The (11-20) surface of TiV2NiSi2 [R-3m] (3.7 Å film) was studied in r²SCAN+rVV10, where its DOS within ~0.2 eV of E_F equals 1.091 states/eV per atom. Within HSE06, BaLa2Co (11-20) [R3m] (6.1 Å film) is found to have a DOS within ~0.2 eV of E_F of 0.901 states/eV per atom. Within r²SCAN, Ca4Zn3In (100) [I4/mmm] (13.0 Å film) is found to have a DOS within ~0.2 eV of E_F of 0.649 states/eV per atom. The (10-10) surface of PtAs [P63/mmc] (10.1 Å film) was studied in HISS (remark: doubtful), where its DOS within ~0.2 eV of E_F equals 0.458 states/eV per atom. The (11-20) surface of Si3CGe2 [P3m1] (7.3 Å film) was studied in LDA, where its DOS within ~0.2 eV of E_F equals 0.189 states/eV per atom. Within r²SCAN, the (010) surface of Fe2Pd6Cu [Fmmm] (10.9 Å film) is found to have a DOS within ~0.2 eV of E_F of 0.502 states/eV per atom, a spin polarization P close to the Fermi level of -46.80 % and a maximum atom-resolved spin moment of 3.549 μB. Y3Cu4Zn2 [C2/m] was studied in BEEF-vdW, where its DOS within ~0.2 eV of E_F equals 0.742 states/eV per atom. Within GGA-PBEsol, Pt7Ag2 [P-31m] is found to have a DOS within ~0.2 eV of E_F of 1.173 states/eV per atom, a polycrystalline shear modulus in the Voigt-Reuss-Hill approximation of 74.39 GPa, an E_Hill of 202.7 GPa, an elastic stiffness c11 of 384.8 GPa, an elastic stiffness c12 of 188.6 GPa and an elastic stiffness c13 of 174.3 GPa. Hf2Zn3 (001) [Cmcm] (6.3 Å film) was studied in LDA, where its DOS within ~0.2 eV of E_F equals 1.047 states/eV per atom. La3CoAl3Sn2 [P-62m] was studied in r²SCAN, where its DOS within ~0.2 eV of E_F equals 0.471 states/eV per atom. A thin (100)-oriented layer of YPdBC (about 9 Å thick (on the ordered crystal's own axes)) was studied in AM05, where its DOS within ~0.2 eV of E_F equals 0.227 states/eV per atom. Within GGA-PBEsol, Ti6Bi2N [P-3m1] is found to have a DOS within ~0.2 eV of E_F of 1.116 states/eV per atom, a polycrystalline shear modulus in the Voigt-Reuss-Hill approximation of 34.54 GPa, an E_Hill of 94.77 GPa, an elastic stiffness c11 of 168.2 GPa, an elastic stiffness c12 of 105.6 GPa and an elastic stiffness c13 of 85.67 GPa. Within GGA-PBEsol, the (110) surface of Ag3Al5 [P4/mmm] (10.1 Å film) is found to have a DOS within ~0.2 eV of E_F of 0.367 states/eV per atom. A nanosheet of NbWS3Se [Pm] (1 layer) was studied in r²SCAN+rVV10, where its DOS within ~0.2 eV of E_F equals 0.405 states/eV per atom. Au3In (001) [Pmmn] (5.1 Å film) was studied in r²SCAN, where its DOS within ~0.2 eV of E_F equals 0.384 states/eV per atom. Mg6AuGa (100) [I4/mmm] (7.4 Å film) was studied in r²SCAN+D3(BJ), where its DOS within ~0.2 eV of E_F equals 0.320 states/eV per atom. CaMgY2 (110) [P4/mmm] (10.6 Å film) was studied in r²SCAN+SOC, where its DOS within ~0.2 eV of E_F equals 1.229 states/eV per atom. A thin (110)-oriented layer of ScPtAgIn (about 12 Å thick, with Hg for the outermost Ag) was studied in HSE06 (remark: doubtful), where its DOS within ~0.2 eV of E_F equals 0.379 states/eV per atom. The (10-10) surface of Hf2Si [P-62m] (6.3 Å film) was studied in v2-sregTM, where its DOS within ~0.2 eV of E_F equals 1.278 states/eV per atom. Within SCAN+rVV10, ZrTiTe3 [P2_1/m] is found to have a DOS within ~0.2 eV of E_F of 0.480 states/eV per atom. TiNiSi (10-10) [P-62m] (5.2 Å film) was studied in GGA-PBEsol, where its DOS within ~0.2 eV of E_F equals 1.213 states/eV per atom. Within r²SCAN, a thin (110)-oriented layer of CaLa4Au5 (about 10 Å thick ({110} on the underlying cubic axes), with Li for the outermost Ca) is found to have a DOS within ~0.2 eV of E_F of 0.776 states/eV per atom. HfTaGe [P4/nmm] was studied in rev-vdW-DF2, where its DOS within ~0.2 eV of E_F equals 0.392 states/eV per atom. Within GGA-PBEsol, CaRu2C2 (100) [I4/mmm] (5.7 Å film) is found to have a DOS within ~0.2 eV of E_F of 0.477 states/eV per atom.